r2SCAN with semicore states predicts that an O atom (bonded to 2 In, 1 Ga and 1 Zn at 2.05 to 2.17 Å) in amorphous In-Ga-Zn oxide (In:Ga:Zn = 3:1:2) (defect-free, quenched sample 5) (remark: such values missed their lab check; a learned potential made the glass) has a nuclear quadrupole coupling constant C_Q of ¹⁷O of 2.62 MHz. r²SCAN gives an O atom (bonded to 2 In and 2 Zn; 3.53 Å from the defect) at interstitial H (charge +1; as a hydroxyl; nearest metals Zn at 2.6 Å, Zn at 2.6 Å, In at 2.8 Å, In at 2.9 Å and Ga at 3.2 Å) in underdense amorphous InGaZnO4 of density 5.24 g/cm³ (remark: such values missed their lab check; a learned potential made the glass) a nuclear quadrupole coupling constant C_Q of ¹⁷O of 3.14 MHz and an asymmetry ηQ of the quadrupole coupling tensor of 0.68. HSE06 on r2SCAN geometries predicts that an O atom (neighbours Ga at 1.85 Å (which has 4 O), Ga at 1.94 Å (4 O), Ga at 1.98 Å (4 O); 2.43 Å from the defect) at an O vacancy (charge +2; the missing O was bonded to 2 In and 1 Ga; nearest metals Ga at 2.0 Å, Ga at 2.4 Å, In at 2.4 Å, In at 3.0 Å and Ga at 3.0 Å) in amorphous In-Ga-Zn-O (In:Ga:Zn = 1:3:2) (remark: such values missed their lab check; a learned potential made the glass; includes a lasting rearrangement of the glass) has a nuclear quadrupole coupling constant C_Q of ¹⁷O of 5.19 MHz and an asymmetry ηQ of the quadrupole coupling tensor of 0.14. r²SCAN predicts that an O atom (bonded to 3 In at 2.08 to 2.17 Å) in amorphous In-Ga-Zn-O (In:Ga:Zn = 3:1:1) (defect-free, melt-quenched sample 3) (remark: such values missed their lab check; a learned potential made the glass) has a nuclear quadrupole coupling constant C_Q of ¹⁷O of -4.11 MHz and an asymmetry ηQ of the quadrupole coupling tensor of 0.53.